TM run on ordered RuAl1.5Ga0.5 (No. 5) finished: excess enthalpy over a mechanical mixture of Fddd RuAl2 and Fddd RuGa2 = -5.234 meV atom⁻¹
GGA-PBEsol run on ordered RuAl0.5Ga1.5 (No. 5) (remark: doubtful: two programs disagree under PBEsol) finished: excess enthalpy over a mechanical mixture of Fddd RuAl2 and Fddd RuGa2 = -0.972 meV atom⁻¹